1. cubic C (#227), Na(C) defect, charge -1, spin 1, about C2v symmetry, nucleus: C with 4 C at 1.52 to 1.54 Å, 3.65 Å from the atom with the most spin, mean of 6 alike: r²SCAN on HSE06 geometries atomic spin population (Voronoi partitioning) 0.012 electrons
2. amorphous InGaZnO₄ with a low mass density of 5.53 g cm⁻³, O atom (neighbours Ga at 1.90 Å (which has 5 O), In at 2.06 Å (5 O), In at 2.18 Å (6 O)), pristine, quenched model 6, 1 eV broadening, energies calibrated against the measured ZnO peak: r²SCAN with half a core hole (remark: not checked against measurements; a learned potential made the glass) peak absorption cross section at the oxygen K edge (1st peak out of 2) 0.91 Mb, oxygen K-edge photoabsorption cross section at peak 2 of 2 1.02 Mb
3. alpha-Al₂O₃ (#167), Ir(Al) defect, charge +3, spin 3/2, about C3 symmetry, nucleus: O with 4 Al at 1.78 to 1.99 Å, 3.79 Å from the atom with the most spin, mean of 3 alike: PBEsol on HSE06 geometries a_iso(¹⁷O) -1.00 MHz, ¹⁷O anisotropic HFCC A_aniso (A∥ = A_iso + 2A_aniso) -0.86 MHz, nuclear quadrupole coupling constant of ¹⁷O 2.06 MHz, atomic spin population (Voronoi partitioning) 0.013 electrons
4. amorphous Al2O3 between TiN(001) electrodes, added O atom (bonded to 6 Ti at 2.16 to 2.21 Å; 4.2 Å into the electrode from the electrode's outer plane) at O on N's site (4.2 Å into the electrode from the electrode's outer plane) in a stack: PBEsol ΔSCF on r²SCAN geometries (remark: atoms' shifts narrowly missed their lab check; one small model of the interface; the stack has a lower, rebuilt form; the shift's zero is unsure by a few tenths of an eV; includes this model's interface dipole) O 1s CLS vs. the mean BE 3–5.5 Å from the metal in defect-free a-Al₂O₃ -1.08 eV, initial-state contribution to the O 1s core-level shift relative to the average line 3 to 5.5 Å from the metal in defect-free amorphous Al₂O₃ 0.77 eV, O 1s final-state shift relative to the mean line of defect-free amorphous Al₂O₃ between 3 and 5.5 Å from the metal -1.85 eV
5. prereactive complex in the gas-phase abstraction reaction of Nb(CH₃)₃Cl₂ with OH forming Nb(CH₂)(CH₃)₂Cl₂ and H₂O, multiplicity: doublet: ωB97M-V//ωB97X-D3(BJ) (remark: not checked against measurements) ΔH(298 K) relative to separated reactants -54.2 kJ mol⁻¹
6. the transition state of the gas-phase protolysis VCl4 + CH3OH → V(CH3O)Cl3 + HCl, doublet path: ωB97X-D3(BJ) breaking V–Cl bond length 2.62 Å, breaking-bond V-Cl MBO 0.52, breaking H–O bond length 1.26 Å, breaking-bond H-O MBO 0.34, V-O distance (forming bond) 1.84 Å, V–O Mayer bond order (forming bond) 0.78
7. bare cobalt (0001) facet, etch step CH3Cl(g) → CH3 (on 3 Co) + Cl (on 3 Co) (CH3Cl breaking its C-Cl bond), periodic surface cell, 0.84 nm² in area: RPBE//r²SCAN+rVV10 (remark: not checked against measurements; a higher saddle may lie on the way; the saddle covers only a later part of the step; the saddle may be that of another motion) activation energy from the initial state 0.21 eV, ETS relative to the separated reactants -0.90 eV
8. reaction Cu(acac)2(g) + N2H4(g) → Cu(s) + 4/3 Hacac(g) + 2/3 CH3CCH(g) + 2/3 CH2CO(g) + NHNH(g) + 2/3 H2O(g), Hacac: acetylacetone (enol), acac: acetylacetonate: rev-vdW-DF2 (remark: this method missed its lab check, putting depositions too far uphill) E_elec(products) − E_elec(reactants) 2.35 eV, reaction free energy at 200 °C with each gas at 1 bar 0.21 eV, reaction free energy at 300 °C with each gas at 1 bar -0.17 eV, reaction free energy at 400 °C with each gas at 1 bar -0.55 eV
9. GaN, V(Ga)–S(N) center, ground-state structure at each charge state q: r²SCAN (remark: the spin is unsure; its two charges lie on unlike sites or axes; not checked against measurements) donor level (1+/0) above Ev 0.64 eV, dε(+1/0)/dP, referenced to the VBM -6 meV/GPa, pressure coefficient of the depth of the (+1/0) charge transition level below the conduction band edge 42 meV/GPa
10. interstitial F at the coincidence interface of tetragonal MoSi2(110) with O-terminated α-quartz SiO2(0001), preferred interstitial site, one solute in every 1.59 nm², 9:7 surface cells coincident, 19° twist, SiO₂ lattice strained by 4.4% and 4%: r²SCAN (remark: not checked against measurements; an idealized interface, with no sites tried inside the SiO2; the partner has distorted) E_segr vs interstitial solute in bulk MoSi₂ (<0 = bound) -6.72 eV
11. aqueous oxidation of the Si-Si bond of SiH(OH)-SiH2 in the ring SiH(OH)(SiH2)5 (a cluster model of amorphous silicon) by H2O2, reactants plus 3 explicit H2O, etchant conc. 1 M, multistep oxidative route: PBE0-D3(BJ)/SMD//B3LYP-D4 (remark: this method missed its lab check) free energy of the pre-reaction complex with respect to the isolated reactants at 25 °C 15.0 kJ mol⁻¹, relative Gibbs free energy of TS1 (Si-O bond forming and 3 H transfers, 25 °C, separated reactants set to zero) 85.0 kJ mol⁻¹, Gibbs free energy of the intermediate (adduct) relative to the separated reactants at 25 °C 71.1 kJ mol⁻¹, Gibbs free energy change from the free reactants to the second transition state (Si–O bond forms as the Si–Si and O–O bonds break, with 2 hydrogen transfers) at 25 °C 79.0 kJ mol⁻¹, product-complex free energy at 25 °C, referenced to the free reactants -479.4 kJ mol⁻¹
12. hydroxylated monoclinic HfO2(001), with 7.6 bridging OH per nm², C atom (bonded to 3 H and C; one of 2 alike) of intact adsorbed iPrOH, coverage 0.95 per nm²: r²SCAN on r²SCAN+rVV10 geometries Q_Bader of C (ground state) 0.01 e, net Bader charge of the core-ionized carbon atom, core-hole charge included -1.11 e, adsorbate's uptake of Bader electrons in response to core ionisation (overstates the charge transfer) 0.08, max–min spread in initial-state C 1s chemical shifts among like atoms 0.05 eV